First-principles data

Compound & Symmetry & System & Functional & Remark & Surface energy [J/m²] \\
\hline
tetragonal LaVO4 & I41/amd & (100) surface, 11.3 Å film & r²SCAN & doubtful: it includes the strain energy of another functional's geometry & 0.5 \\
BiSb & R3m & (11-20) surface, 4.4 Å film & PET-MAD-S 1.6 (machine-learned potential) & - & 0.3 \\
chalcopyrite As₂CdGe (110) surface & I4̄2d, #122 & slab thickness = 4.3 Å & PET-MAD-S 1.6 (machine-learned potential) & - & 0.5 \\
rocksalt AsLa (001) surface & Fm3̄m, #225 & slab thickness = 6.1 Å & r²SCAN & - & 0.6 \\